crystal & symmetry & case & method & remark & local moment of the impurity atom [Bohr magnetons] & total magnetization change on defect formation [Bohr magnetons] \\
\hline
θ-tantalum(III) nitride & #187 & Ta vacancy adjacent to Zr at the Ta position (V_Ta–Zr_Ta), in the lowest-lying minimum on its diffusion path & r²SCAN & not checked against measurements & 0.0 & 0.7 \\
nickel (Ni) & - & Nb-vacancy complex (V_Ni–Nb_Ni), in the lowest-lying minimum on its diffusion path & RPBE & - & -0.2 & -4.9 \\
α-elemental iron & - & substitutional Zn impurity (Zn_Fe) & RPBE & - & -0.1 & -1.3 \\